* Pr4Bi3 [I-43d]: r²SCAN+rVV10 vibrational free energy at 50 K 14 meV per atom, vibrational free energy at 100 K 5 meV per atom, vibrational free energy at 200 K -28 meV per atom, vibrational free energy at 298 K -73 meV per atom, vibrational free energy at 600 K -256 meV per atom, vibrational free energy at 1000 K -559 meV per atom